Task: estimate the evGW0@r2SCAN result for CuAgIn2S2Se2 in P1.
Answer: calculated direct band gap 0.386 eV

Task: estimate the r2SCAN+D3(BJ) result for PtNiS4 in P2/m.
Answer: lowest q = 0 optical phonon frequency ν_opt (minus sign if imaginary) 142.1 1/cm

Q: What does r2SCAN+D3(BJ)-ATM give for BaV2F6 in P-31m (remark: not the ground state)?
A: The V/N is 16 Å³ per atom.

Task: estimate the DD-r2SCANH result for Sr2Ca2IBr7 in Cm.
Answer: calculated band gap 6.9 eV

Q: What does DFT (r2SCAN) give for CsRbGeCl4 in I4mm (-1% uniaxial strain along [110]) (remark: without LO-TO splitting)?
A: The highest optical phonon frequency at Γ is 208 1/cm.

Task: estimate the DFT (r2SCAN) result for hexagonal TiPdGe in P-62m (+3.6% (0001) biaxial strain).
Answer: lattice strain perpendicular to the (0001) planes -4.979 %

Task: estimate the DFT (r2SCAN) result for tetragonal CuScCl4 in I-4.
Answer: V/N 27 Å³ per atom

Task: estimate the HSEsol result for tetragonal TbRu2B2 in I4/mmm.
Answer: calculated band gap 0.0 eV

Task: estimate the r2SCAN+rVV10 result for VTaO4 in I41md.
Answer: formation enthalpy -3.0 eV per atom

Q: What does HISS give for YPd2Al3 in P6/mmm?
A: The N(E) within ~0.2 eV of E_F is 0.353 states/eV per atom, the G_Hill is 75.35 GPa, the Hill-averaged Young's modulus is 187.7 GPa, the elastic stiffness c11 is 205.7 GPa, the elastic stiffness c12 is 68.04 GPa and the elastic stiffness c13 is 75.19 GPa.

Q: What does DFT-PBEsol give for spinel Ge2SiN4 (+3% (111) biaxial strain)?
A: The V/N is 10 Å³ per atom.

Task: estimate the OFR2 result for trigonal WNbMo4 in P-3m1.
Answer: N(E) within ~0.2 eV of E_F 0.518 states/eV per atom

Task: estimate the hybrid DFT (HSE06) result for cubic TaNi4Cu in F-43m.
Answer: N(E) within ~0.2 eV of E_F 0.474 states/eV per atom

Q: What does DFT-PBEsol give for monoclinic BaCu2SiSe2Te2 in C2?
A: The lowest q = 0 optical phonon frequency ν_opt (minus sign if imaginary) is 37.09 1/cm.

Task: estimate the r2SCAN+rVV10 result for monoclinic ZrW2S5Se in Cm (+1.5% (001) biaxial strain).
Answer: V/N 21 Å³ per atom

Q: What does DFT (r2SCAN) give for CoNi7 in Fm-3m (on the lattice of CoIr7)?
A: The lowest q = 0 optical phonon frequency ν_opt (minus sign if imaginary) is 80.31 1/cm.

Q: What does DFT-PBEsol give for Be5SSe4 in R3m?
A: The formation enthalpy is -0.9 eV per atom.

Q: What does rVV10 give for rhombohedral Sn3TeSe5 in R3?
A: The V/N is 28 Å³ per atom.

Q: What does r2SCAN+SOC give for rhombohedral V4Ge3Sn in R3m?
A: The N(E) within ~0.2 eV of E_F is 0.830 states/eV per atom.

Task: estimate the HSEsol result for tetragonal Rb2SrSnS4 in I-42m (cell parameters taken from K2SrSnS4).
Answer: calculated direct band gap 3.367 eV

Task: estimate the PET-OMat-S (machine-learned potential) result for tetragonal Hf4RuCo in I422.
Answer: formation enthalpy -0.3 eV per atom

Task: estimate the DFT-PBEsol result for monoclinic barium carbonate in P2_1/m.
Answer: calculated band gap 4.4 eV

Task: estimate the WC result for orthorhombic CsKPdCl4 in Pmmm.
Answer: calculated direct band gap 1.557 eV

Q: What does DFT (r2SCAN) give for orthorhombic InB3P2As2 in Amm2 (remark: without LO-TO splitting)?
A: The highest optical phonon frequency at Γ is 705 1/cm.

Q: What does PET-OMAD-S+D3(BJ) (machine-learned potential) give for orthorhombic Ba6ZrSe5S3 in Fmm2?
A: The G_Hill is 23.11 GPa, the Hill-averaged Young's modulus is 58.91 GPa, the highest phonon frequency at q = 0 for the cell used in the calculation is 255.4 1/cm, the formation energy referenced to the Fm-3m phases of Ba6ZrS8 and Ba6ZrSe8 is 9.601 meV atom⁻¹, the Poisson's ratio (Hill) is 0.275 and the longitudinal sound velocity v_l (polycrystalline) is 3.979 km/s.

Task: estimate the PET-OMat-S (machine-learned potential) result for tetragonal YGe2NbO8 in I-4m2.
Answer: V/N 12 Å³ per atom

Q: What does HSE03 give for monoclinic Ga2Al3As5 in Cm (ε = -2.4% along [100], all other strain components zero)?
A: The calculated direct band gap is 2.009 eV, the strain energy is 6.290 meV atom⁻¹ and the uniaxial normal stress (compression negative) is -3.698 GPa.

Q: What does hybrid DFT (HSE06) give for trigonal YCu3Sb2 in P-3m1?
A: The calculated band gap is 0.0 eV.

Task: estimate the DFT-PBEsol result for tetragonal Al2B3N5 in I-4m2 (10 GPa) (remark: without LO-TO splitting).
Answer: highest optical phonon frequency at Γ 1152 1/cm

Q: What does SevenNet-0 (machine-learned potential) give for trigonal In3N2P in P3m1 (uniaxially strained by +2% along [11-20])?
A: The lowest q = 0 optical phonon frequency ν_opt (minus sign if imaginary) is 19.92 1/cm.

Q: What does DFT (r2SCAN) give for In3NbTe2 in I4/mmm?
A: The formation enthalpy is 0.2 eV per atom.

Task: estimate the PET-MAD-S 1.6 (machine-learned potential) result for LiCa2AgCl6 in R3.
Answer: G_Hill 11.55 GPa, Hill-averaged Young's modulus 30.98 GPa, elastic stiffness c11 46.72 GPa, elastic stiffness c12 25.64 GPa, elastic stiffness c13 25.57 GPa and elastic stiffness c33 46.76 GPa